Calculations on CrFeSi2 (No. 4) with r2SCAN yield a DOS(EF) of 0.23 per eV per atom.

Calculations on MgInSi (P21/m) with r2SCAN yield a volume of 22.0 Å³ per atom.

With r2SCAN+U, we obtain for AlAu2NiO6 (No. 15) a size of the Al NMR quadrupolar coupling CQ of 9.12 MHz and a highest NQR transition frequency for Al of 2.52 MHz.

Calculations on N6Sc2TaZr3 (No. 12) with r2SCAN yield a 2p-projected electron count per N site in the occupied bands of 4.2 and a centre of gravity of the occupied N 2p states with respect to the Fermi energy of -5.23 eV.